Within PBE0-D3(BJ) on r2SCAN+rVV10 geometries, the reaction Zr-O + H2 → Zr-H + H-O of one molecule with one Zr-O bond in Zr$_{2}$Al$_{2}$O$_{7}$ (amorphous) (single 2.23 Å bond picked for low TS energy, attacked Zr 7-fold coordinated by O, leaving O 3-fold coordinated by Zr with its other bonds at 87° and 146° to this one) (remark: a learned potential made the glass) is found to have a calculated gamma-point energy gap of the simulation cell before exposure to the molecule of 6.20 eV, a calculated Γ-point electronic gap of the cell in the initial state (molecule in place, not yet reacted) of 6.32 eV, a calculated E$_{g}$(Γ) at the transition state of 5.77 eV and a calculated HOMO–LUMO gap of the product cell at Γ of 5.84 eV.
Within r2SCAN+rVV10, the reaction B-O + HCl → B-Cl + H-O of one molecule with one B-O bond in amorphous Si$_{30}$B$_{8}$O$_{72}$ (borosilicate glass, 4 B : 15 Si) (B–O scission at a site chosen as representative, 1.37 Å bond, target B bound to 3 O, leaving-group O shared by 1 B and 1 Si with a bridging angle of 131°) (remark: the glass is a bond-switching model) is found to have a calculated gamma-point energy gap of the simulation cell before exposure to the molecule of 6.20 eV, a calculated Γ-point electronic gap of the cell in the initial state (molecule in place, not yet reacted) of 6.17 eV and a calculated HOMO–LUMO gap of the product cell at Γ of 6.17 eV.
Within PBE0-D3(BJ) on r2SCAN+rVV10 geometries, the reaction Nb-O + HCl → Nb-Cl + H-O of one molecule with one Nb-O bond in amorphous Nb2O5 (at one 1.9 Å bond picked as typical, with the attacked Nb bonded to 6 O, and the leaving O to 3 Nb at angles of 106° and 131° to the bond) (remark: a learned potential made the glass; the molecule falls apart with no barrier; the attacked bond doesn't fully break) is found to have a calculated HOMO–LUMO gap of the product cell at Γ of 4.94 eV.
Within PBE0-D3(BJ) on r2SCAN+rVV10 geometries, the reaction As-Se + HF → As-F + H-Se of one molecule with one As-Se bond in As$_{2}$Se$_{3}$ (amorphous) (single reaction site picked for a low TS: breaking bond 2.49 Å, first shell of attacked As 3 Se, first shell of leaving Se 2 As, angle at leaving atom 90°) (remark: a learned potential made the glass) is found to have a calculated gamma-point energy gap of the simulation cell before exposure to the molecule of 2.72 eV, a calculated Γ-point electronic gap of the cell in the initial state (molecule in place, not yet reacted) of 2.69 eV, a calculated E$_{g}$(Γ) at the transition state of 2.62 eV and a calculated HOMO–LUMO gap of the product cell at Γ of 2.69 eV.